crystal & case & method & remark & result \\
\hline
gas-phase reaction Al(CH3CH(CH2)CH3)I2 → AlI2 + CH3CH(CH2)CH3 & - & ωB97M-V//PBE0-D3(BJ) & not checked against measurements & reaction enthalpy at 298 K 326.2 kJ/mol \\
amorphous In-Ga-Zn-O (In:Ga:Zn = 1:1:2) & O atom (bonded to 3 In and 1 Ga; 3.28 Å from the defect) at an O vacancy holding one H (charge -1; as H on metal; the missing O was bonded to 3 In and 1 Zn; nearest metals Zn at 1.9 Å, In at 2.2 Å, In at 2.6 Å, In at 3.1 Å and Zn at 3.7 Å) & r2SCAN meta-GGA & such values missed their lab check; a learned potential made the glass; metals trap two of the electrons, and in HSE06 such forms are almost never as stable as charge +1; includes a lasting rearrangement of the glass & quadrupole coupling C_Q of ¹⁷O 1.32 MHz; field-gradient asymmetry η 0.62 \\
amorphous In-Ga-Zn-O (In:Ga:Zn = 2:1:3) & O atom (bonded to 2 In and 2 Zn at 1.97 to 2.22 Å), quenched, defect-free, sample ID 1 & LAK on r²SCAN geometries & such values missed their lab check; a learned potential made the glass & quadrupole coupling C_Q of ¹⁷O -2.34 MHz \\
Al_Hf–V_O complex at the 180° (010) domain wall in orthorhombic Pca2_1 HfO$_2$ & sign change of the tetragonal order parameter at a locally Pbca wall, polar sheets in register, charge +1 defect at (x, y, z) = (0, 0, 0) and (-0.25, -0.25, -0.25) of the nonpolar parent cell, 3-fold O site, one such defect every 53 Å² of wall, O crosses the metal plane during wall migration & LDA on r²SCAN+rVV10 geometries & not checked against measurements; the defect partly reverses its neighbours; the defect changes its form as the wall passes; a layer can be half reversed, so the wall's places are only nominal; uncorrected for its images' field, which can attract the wall & barrier for the wall to step through the defect (easier direction) 0.795 eV; barrier for the wall to step through the defect (harder direction) 0.898 eV; highest overall climb for the wall to pass the defect (easier direction) 1.098 eV; highest overall climb for the wall to pass the defect (harder direction) 1.258 eV \\